Q: What does DFT (PBEsol) give for a niobium dopant on a titanium site (next to 2 As and 10 Ti) in AsTi3 (space group I-4) (1 out of 24)?
A: The substitution energy is 0.11 eV.